Calculated properties

As2S2Se (#160), +1% (0001) biaxial strain, out-of-plane dimension fixed by rev-vdW-DF2 -> energy relative to the unstrained cell 1.899 meV/atom, mean in-plane stress, positive in tension 1.466 GPa
GeS2 (#122), +2% (100) biaxial strain, out-of-plane dimension fixed by DFT (LDA) -> energy relative to the unstrained cell 4.514 meV/atom, mean in-plane stress, positive in tension 1.587 GPa
V3Co (Pm-3n), -1% biaxial strain in the (110) plane by MEAM (force field) -> energy relative to the unstrained cell 2.209 meV/atom, mean in-plane stress, positive in tension -2.751 GPa
CeGa (Cmcm), +2% biaxial strain in the (001) plane by PET-OMat-S (machine-learned potential) -> energy relative to the unstrained cell 5.480 meV/atom, mean in-plane stress, positive in tension 1.552 GPa
La5PSb4 (#139), +3.6% equibiaxial strain in (001) by PET-OMat-S (machine-learned potential) -> energy relative to the unstrained cell 32.62 meV/atom, mean in-plane stress, positive in tension 3.931 GPa
alpha-PbO2-type SnO2, ε_[001] = +1.2%, uniaxial by SevenNet-l3i5 (machine-learned potential) -> energy relative to the unstrained cell 1.127 meV/atom, uniaxial stress, positive in tension 2.437 GPa
high-pressure UO3, +3.6% shear, axes [100] and [010] by PET-OMat-S (machine-learned potential) -> energy relative to the unstrained cell 5.287 meV/atom, shear stress 3.361 GPa
Cr7Ga3 (C2/m), +4.5% uniaxial strain along [010], other dimensions held by MACE-MPA-0 (machine-learned potential) -> energy relative to the unstrained cell 16.50 meV/atom, uniaxial stress, positive in tension 8.665 GPa
LaPtPd2Ga2 (Cmmm), -1.2% biaxial strain in the (010) plane by PET-OMat-S (machine-learned potential) -> energy relative to the unstrained cell 3.527 meV/atom, mean in-plane stress, positive in tension -2.539 GPa
CrSi2 (#70), +1.12% shear, axes [010] and [100] by SevenNet-0 (machine-learned potential) -> energy relative to the unstrained cell 0.345 meV/atom, shear stress 0.837 GPa
TlSe-type InGaSe2, +1.2% equibiaxial strain in (001) by DFT-r2SCAN -> energy relative to the unstrained cell 1.313 meV/atom, mean in-plane stress, positive in tension 0.663 GPa
delafossite CuAlO2 (#166), ε_[0001] = +1%, uniaxial by PET-MAD-S 1.6 (machine-learned potential) -> energy relative to the unstrained cell 1.640 meV/atom, uniaxial stress, positive in tension 5.321 GPa
SnSi4 (#119), +1% equibiaxial strain in (001) by PET-MAD-S 1.6 (machine-learned potential) -> energy relative to the unstrained cell 1.695 meV/atom, mean in-plane stress, positive in tension 1.197 GPa
Gd2CN2O2 (#164), +1.5% equibiaxial strain in (0001) by PET-OMat-S (machine-learned potential) -> energy relative to the unstrained cell 3.581 meV/atom, mean in-plane stress, positive in tension 2.561 GPa
Heusler FeCo2Ge (Fm-3m), +2% biaxial strain in the (001) plane, other dimensions held by CHGNet 0.3.0 (machine-learned potential) -> energy relative to the unstrained cell 10.84 meV/atom, mean in-plane stress, positive in tension 6.635 GPa
Mo2S3 (P21/m), +2.25% biaxial strain in the (001) plane by DFT-PBEsol -> energy relative to the unstrained cell 9.198 meV/atom, mean in-plane stress, positive in tension 4.210 GPa
Ba2HfBiO6 (#2), -0.8% equibiaxial strain in (010) by MACE-MPA-0 (machine-learned potential) (remark: doubtful) -> energy relative to the unstrained cell 1.410 meV/atom, mean in-plane stress, positive in tension -1.776 GPa
Pd2Pb (P63/mmc), +2% biaxial strain in the (0001) plane, other dimensions held by DFT-PBEsol -> energy relative to the unstrained cell 14.13 meV/atom, mean in-plane stress, positive in tension 6.039 GPa
Hf4MoWPb2 (#123), +3% (100) biaxial strain, out-of-plane dimension fixed by DFT-r2SCAN (remark: doubtful) -> energy relative to the unstrained cell 29.14 meV/atom
tetradymite-type Bi2Se2Te, ε_[0001] = +2.4%, uniaxial by GFN1-xTB (tight binding) -> energy relative to the unstrained cell 1.278 meV/atom, uniaxial stress, positive in tension 0.599 GPa
laitakarite (Bi4Se3), ε_[0001] = +2.4%, uniaxial by r2SCAN+D3(BJ) -> energy relative to the unstrained cell 1.272 meV/atom, uniaxial stress, positive in tension 0.540 GPa
chalcopyrite-type ZnSnSb2, ε_[100] = +3%, uniaxial by DFT (LDA) -> energy relative to the unstrained cell 3.978 meV/atom, uniaxial stress, positive in tension 1.460 GPa
Co3Pd4Ni (#25), ε_[010] = +0.5%, uniaxial by PET-OMat-S (machine-learned potential) -> energy relative to the unstrained cell 0.228 meV/atom, uniaxial stress, positive in tension 1.082 GPa
Cd5HgS3TeSe2 (Cm), -1.6% biaxial strain in the (001) plane by DFT-r2SCAN -> energy relative to the unstrained cell 3.209 meV/atom, mean in-plane stress, positive in tension -1.054 GPa